First-principles data

When a Si dangling bond (backed by three O) with As in place of the Si near the interface of SiO2 on Si0.5Ge0.5(001) strained to Si (3.2 Å into the a-SiO2 from interface 2) is calculated with r²SCAN (remark: one site in one model; shallow levels aren't counted), the stable charge from the valence band maximum to the conduction band minimum of Si0.5Ge0.5 is 0.00 e.